Simulation summary

Calculations on ZrCrCu in P4/nmm with WC (remark: not the ground state; doubtful) yield a density of states within about 0.2 eV of the Fermi level of 1.185 states/eV per atom.

With hybrid DFT (HSE06), we obtain for LaMn2 in Fd-3m (on the lattice of LaAl2) a density of states within about 0.2 eV of the Fermi level of 0.878 states/eV per atom, a spin polarisation near the Fermi level of -33.63 % and a largest spin moment on one atom of 4.271 μB.

With DFT-PBEsol, we obtain for HfPdCu in I4mm (-0.5% biaxial strain in the (110) plane) a density of states within about 0.2 eV of the Fermi level of 0.396 states/eV per atom, a mean Fermi velocity of 4.957 10⁵ m/s, an energy relative to the unstrained cell of 0.932 meV/atom and a mean in-plane stress, positive in tension of -1.931 GPa.

With hybrid DFT (HSE06), we obtain for BaAu in Pnma (+1.5% uniaxial strain along [010]) a density of states within about 0.2 eV of the Fermi level of 0.465 states/eV per atom.

Calculations on Ba₂CuP₂ in Cmc2₁ with DFT-PBEsol yield a density of states within about 0.2 eV of the Fermi level of 0.615 states/eV per atom.

With DFT (LDA), we obtain for K₂ZrTaN₆ in Fm3̄m a density of states within about 0.2 eV of the Fermi level of 1.165 states/eV per atom.

Calculations on NbS (niobium monosulfide) in P6̄m2 (+2% biaxial strain in the (10-10) plane) with HSEsol yield a density of states within about 0.2 eV of the Fermi level of 0.509 states/eV per atom, a mean Fermi velocity of 6.952 10⁵ m/s, an energy relative to the unstrained cell of 14.84 meV/atom and a mean in-plane stress, positive in tension of 7.854 GPa.

With DFT (r2SCAN), we obtain for Zr₆CuSn in Pm3̄ (+1% uniaxial strain along [111]) a density of states within about 0.2 eV of the Fermi level of 0.688 states/eV per atom, an energy relative to the unstrained cell of 0.774 meV/atom and a uniaxial stress, positive in tension of 1.204 GPa.